Calculated properties

ωB97X-D3(BJ) predicts that the gas-phase addition Ta((CH3)3CN)(N(CH3)2)3 + HI → Ta((CH3)3CNH)(N(CH3)2)3I has a reaction entropy ΔS<sub>r</sub> (298 K, 1 bar) of -154.2 J/(mol K) and a ZPE contribution to the enthalpy of reaction of 22.0 kJ mol⁻¹.

ωB97X-D3(BJ) gives the gas-phase reaction Ru(cyclo[CHCHCHCHN])(EtCp) + Si(OH)4 → Ru(cyclo[CHCHCHCHN])(OSi(OH)3) + EtCpH (second reactant: a molecular model of a silanol, in a model with no Si-H; surface modeled: silica; EtCpH: 1-ethylcyclopentadiene) (remark: the new group bends back onto the metal, which a surface may not allow) a reaction entropy ΔS<sub>r</sub> (298 K, 1 bar) of 19.7 J/(mol K) and a ZPE contribution to the enthalpy of reaction of -2.0 kJ mol⁻¹.

ωB97X-D3(BJ) gives the gas-phase reaction RuO4 + Si(OH)(CH3)(OSiH3)2 → RuO3(OSi(CH3)(OSiH3)2)(OH) (second reactant: a molecular model of a silanol beside a methyl; surface modeled: a low-k organosilicate) (remark: a species has a lower, rearranged form) a reaction entropy ΔS<sub>r</sub> (298 K, 1 bar) of -181.5 J/(mol K) and a ZPE contribution to the enthalpy of reaction of 8.3 kJ mol⁻¹.

ωB97X-D3(BJ) predicts that the addition reaction MoO<sub>2</sub>Br<sub>2</sub> + SiH<sub>4</sub> → MoO(SiH<sub>3</sub>)(OH)Br<sub>2</sub> in the gas phase has a reaction entropy ΔS<sub>r</sub> (298 K, 1 bar) of -134.8 J/(mol K) and a ZPE contribution to the enthalpy of reaction of 13.8 kJ mol⁻¹.

ωB97X-D3(BJ) gives the gas-phase proton-transfer reaction ScBr<sub>3</sub> + HCOOH → Sc(HCOO)Br<sub>2</sub> + HBr a reaction entropy ΔS<sub>r</sub> (298 K, 1 bar) of -21.9 J/(mol K) and a ZPE contribution to the enthalpy of reaction of -11.9 kJ mol⁻¹.

ωB97X-D3(BJ) predicts that the gas-phase reaction HfCp2Cl2 + cyclo[NHSiH2NHSiH2] → Hf(cyclo[NSiH2NHSiH2])CpCl2 + CpH (second reactant: a molecular model of a silazane ring of two Si; surface modeled: silicon nitride) (remark: a structure keeps a stray imaginary mode) has a reaction entropy ΔS<sub>r</sub> (298 K, 1 bar) of 26.7 J/(mol K) and a ZPE contribution to the enthalpy of reaction of -5.7 kJ mol⁻¹.

ωB97X-D3(BJ) gives the homogeneous gas reaction in which Pt(CH<sub>3</sub>)<sub>2</sub> oxidatively adds HCl to afford PtH(CH<sub>3</sub>)<sub>2</sub>Cl a reaction entropy ΔS<sub>r</sub> (298 K, 1 bar) of -132.0 J/(mol K) and a ZPE contribution to the enthalpy of reaction of 12.8 kJ mol⁻¹.

ωB97X-D3(BJ) predicts that the addition reaction MoO<sub>2</sub>Cl<sub>2</sub> + SiH<sub>4</sub> → Mo(SiH<sub>3</sub>O)(OH)Cl<sub>2</sub> in the gas phase has a reaction entropy ΔS<sub>r</sub> (298 K, 1 bar) of -105.8 J/(mol K) and a ZPE contribution to the enthalpy of reaction of 12.6 kJ mol⁻¹.